Computed values

[LDA] orthorhombic Co2Cu2Al intermetallic [Imm2], (110) face, 8.3 Å slab: DOS near EF (about ±0.2 eV) = 0.802 states/eV per atom, spin polarization around the Fermi energy = -48.50 %, largest local spin magnetic moment μ_spin = 1.501 μB
[PW91] CoFe intermetallic, (010)-cut slab, t_film ≈ 10 Å, surface ∥ parent {110}_cubic, outermost Fe → Mn: DOS near EF (about ±0.2 eV) = 0.975 states/eV per atom, spin polarization around the Fermi energy = -41.59 %, largest local spin magnetic moment μ_spin = 3.151 μB
[PBE] monoclinic GePt4Si3 [Pm]: calculated density = 12.32 g cm⁻³, average nearest-neighbor distance = 2.452 Å, a = 5.715 Å, unit-cell parameter b = 3.646 Å, unit cell dimension c = 6.063 Å, interaxial angle β in the conventional cell = 90.16 deg
[r2SCAN] hexagonal tantalum niobium nitride (TaNbN2) [P-6], substitutional C impurity at the N site (C_N), 1 out of 18: DOS near EF (about ±0.4 eV) = 0.094 states/eV per atom